Computed values

crystal & space group & case & method & remark & result & experiment \\
\hline
Ni₃La₂ & Cmce & (010) surface plane, no spin & DFT-r2SCAN & - & electron work function 2.59 eV & - \\
BiGa₃₁As₈P₂₄ & R3m & - & r²SCANh & - & V/N 21.1 Å3/atom & - \\
Sc₈C₅F₃ & P4̄m2 & - & DFT-PBEsol & - & net spin moment 0.00 μB/atom & - \\
ZnCo₈V₁₂Si₃ & R3̄m & - & DFT-r2SCAN & - & incompressibility 215 GPa & - \\
CaBaRbTeO₅F & P4/nmm & - & DFT-HSE06 & - & calculated band-gap energy 4.38 eV & - \\
MoWC & Pca2₁ & - & DFT-r2SCAN & - & calculated band-gap energy 0.00 eV & - \\
CoMnC & P2₁/c & (001) surface plane & DFT-r2SCAN & - & electron work function 4.00 eV & - \\
VTiB₂C & R3m & - & DFT-r2SCAN & - & V/N 8.7 Å3/atom & - \\
Cr₃Al₂N₆ & P6₃22 & (112̄2) surface plane & DFT-r2SCAN & - & electron work function 5.19 eV & - \\
BiNa₂S₂ & P1̄ & - & DFT-r2SCAN & - & high-frequency dielectric constant ε_∞ (r2SCAN) 5.72 & - \\
Sr8Ca8Y7Ru8O45(BO3) & P1 & - & DFT-r2SCAN & - & mass density 5.10 g/cm³; energy above the lowest-energy combination of other phases 39 meV per atom; cohesive energy E_c 5.83 eV atom⁻¹ & - \\
SnPt₈ & P3̄1m & - & DFT-r2SCAN & - & incompressibility 251 GPa & - \\
Hf3Au4Sn4 & Pmn21 & (010) surface & DFT-r2SCAN & - & surface energy σ 1.15 J/m2 & - \\
Sm4Cd2PdPtO12 & P21/c & - & DFT-r2SCAN & 4f levels left out & calculated band-gap energy 1.28 eV & - \\
MnLi₃₁PO₇Cl₁₆ & P4mm & - & DFT-r2SCAN & - & ΔH_f -1.87 eV atom⁻¹ & - \\
Cu3Au2 & I4/mmm & (105) surface & r²SCAN+rVV10 & - & surface energy σ 1.61 J/m2 & Cu0.6Au0.4 (alloy): mean surface energy = 0.93 J/m² (1123 K) \\
MoCuO₄-III & - & - & DFT-r2SCAN & - & largest atomic magnetic moment 0.65 μB; magnetisation μ_0M 0.00 T; FM stabilisation energy against the most favourable competing order -22 meV per magnetic atom & - \\
Zn₃K₂H₈ & P2₁/c & - & DFT-r2SCAN & - & V/N 15.2 Å3/atom & - \\
CsRhAuGe2 & F222 & - & DFT-r2SCAN & - & net spin moment 0.00 μB/atom & - \\
Ti₂Mn₂Sr₃BaO₁₂ & Pmmm & - & DFT-r2SCAN & - & mass density 5.70 g/cm³; cohesive energy E_c 5.88 eV atom⁻¹ & - \\
RuZrB & Pmma & - & DFT-r2SCAN & - & G 144 GPa; modulus of elasticity in tension 358 GPa & - \\
Sn₇Mg₂Te₁₀ & R3̄m & - & DFT-r2SCAN & - & V/N 33.2 Å3/atom & - \\
Sc₇LuLa₈SbAsSe₁₂S₈Br₂ & P1 & (011) surface plane & DFT-r2SCAN & - & surface energy σ 0.66 J/m2 & - \\
FeSiAsP & Pnma & - & DFT-r2SCAN & - & mass density 5.32 g/cm³; energy above the lowest-energy combination of other phases 137 meV per atom; cohesive energy E_c 4.05 eV atom⁻¹ & - \\
TcRu₁₁O₄₇Br & P1 & gap: HSE06, wavelength: 589, thickness: 500 & r²SCAN with independent particles and HSE06's gap, where absorption reaches 1 per μm & - & photon energy at α = 1 × 10⁴ cm⁻¹ 2.98 eV & - \\
La₂OS & R3̄m & - & DFT-r2SCAN & - & incompressibility 100 GPa & - \\
InCdRh & Fddd & - & DFT-r2SCAN & - & incompressibility 96 GPa & - \\
Pr3SbSe3 & I4132 & - & r²SCAN+rVV10 & 4f levels left out & calculated band-gap energy 0.52 eV & - \\
Zr₅N₆ & P3̄m1 & - & DFT-r2SCAN & - & incompressibility 227 GPa & - \\
Al₂HgSiSe₄S₂ & P4̄ & - & DFT-HSE06 & - & calculated band-gap energy 2.22 eV & - \\
Al3O4(OH) & P1 & - & DFT-r2SCAN & - & calculated band-gap energy 6.16 eV & - \\
RbAlTiO4 & P63 & - & an optimally tuned hybrid (PBE-based) & - & SR exact-exchange weight from optimal tuning 29.5 %; spread of the Wannier function used for tuning 1.21 Å² & - \\